DFT results

monoclinic Ta3FeN6 [Cm] by r²SCAN -> total magnetic moment per atom 0.04 μ_B/atom
monoclinic HfAuBiTe4 [Cc] by r2SCAN+rVV10 -> total magnetic moment per atom 0.00 μ_B/atom
triclinic diboron trisulfide [P1] by r²SCAN -> total magnetic moment per atom 0.00 μ_B/atom
beta-C2S by DFT-LDA -> total magnetic moment per atom 0.00 μ_B/atom
tetragonal VZr2SrN5 [I4/mcm] by r²SCAN -> total magnetic moment per atom 0.00 μ_B/atom
rhombohedral FeSbO3 [R-3] by r2SCAN+U+rVV10 -> total magnetic moment per atom 0.00 μ_B/atom
rhombohedral VHgO3 [R-3c] by r²SCAN -> total magnetic moment per atom 0.20 μ_B/atom
monoclinic NiLa2Ba2As4 [P2_1/c] by r²SCAN -> total magnetic moment per atom 0.00 μ_B/atom